According to DFT-r2SCAN, K2GdF5 (space group Pnma, No. 62) has an elastic stiffness C11 of 58.7 GPa, an elastic stiffness C12 of 26.3 GPa, an elastic stiffness C13 of 19.7 GPa, an elastic stiffness C22 of 94.7 GPa, an elastic stiffness C23 of 33.3 GPa and an elastic stiffness C33 of 58.9 GPa. According to DFT-r2SCAN, CaAg4Al8Si (space group P4mm, No. 99) has an elastic stiffness C11 of 129 GPa, an elastic stiffness C12 of 53.2 GPa, an elastic stiffness C13 of 72.6 GPa, an elastic stiffness C33 of 125 GPa, an elastic stiffness C44 of 47.1 GPa and an elastic stiffness C66 of 29.5 GPa.